Si vacancy containing 4 H atoms close to the interface between HfO₂ and the underlying Si(001), in the silicon, 3.1 Å away from interface 1 with HfO₂, top (001) face by DFT-r2SCAN (remark: one site in one model; this method missed its lab check) -> Si–H bond length in charge state 0 1.483 Å, harmonic Si–H stretching wavenumber in charge state 0 2224 cm^-1, anharmonic Si–H stretch-mode frequency at charge state 0 2151 cm^-1, harmonic Si–²H stretching frequency, charge state 0 1600 cm^-1, anharmonic ν(Si-D), q = 0 1562 cm^-1
Si dangling bond (backed by three Si) with added H near the interface of SiO2 on Si0.75Ge0.25(001) strained to Si, z = 0.8 Å into Si₀.₇₅Ge₀.₂₅, with z = 0 at interface 2 by DFT-r2SCAN (remark: one site in one model; this method missed its lab check) -> Si–H bond length in charge state 0 1.481 Å, harmonic Si–H stretching wavenumber in charge state 0 2235 cm^-1, anharmonic Si–H stretch-mode frequency at charge state 0 2171 cm^-1, harmonic Si–²H stretching frequency, charge state 0 1608 cm^-1, anharmonic ν(Si-D), q = 0 1575 cm^-1